First-principles data

| compound | system | functional | remark | Hf 4f7/2 binding energy (referenced to the vacuum level of the adsorbate-free surface, calibrated to one measured line) [eV] |
|---|---|---|---|---|
| bare monoclinic HfO2(001) | surface Hf atom (bonded to 5 O, and to O of the adsorbate; 0.9 Å below the adsorbate-free surface's top heavy atom) beside reacted acetic acid (split into C2H3O (on Hf and O) and OH (on Hf)), coverage 0.95 per nm² | r²SCAN ΔSCF on r²SCAN+rVV10 geometries | its lab check passed, but had no case like this; the surface is metastable, as it has a lower form; its calibration, in a metal, may not carry over; other products may be lower; less sure for a transition metal in a compound | 22.00 |
| silanol-terminated SiO₂ (α-cristobalite, (101) face) with 4.9 single ≡Si–OH sites per nm² | Hf atom (in C2H8AlHfO3; bonded to 3 O, and to 2 O of the surface) of the adsorbed product of the step Hf-O-H* + AlMe3 → Hf-O-AlMe2* + CH4 (earlier: HfCl4 binds at O-H and loses Cl as HCl, then H2O replaces the grafted group's Cl with OH, releasing HCl (three times)), areal coverage of 0.61 per square nanometer | r²SCAN ΔSCF on r²SCAN+rVV10 geometries | its lab check passed, but had no case like this; its calibration, in a metal, may not carry over; the product may have lower forms; less sure for a transition metal in a compound | 22.92 |